DFT results

DFT-PBEsol run on Sc₄Zr₃TiIn₄ (space group C2/m) finished: net moment = 0.2 μB per atom
DFT-r2SCAN run on Sc6Co4NiPd (space group I4/mmm) finished: net moment = 0.1 μB per atom
HISS run on Mn₄SSeTe₂ (space group R3m) finished: net moment = 2.5 μB per atom
DFT-PBEsol run on Ni4N (space group Pm-3m), -2.4% biaxial strain in the (001) plane finished: net moment = 0.2 μB per atom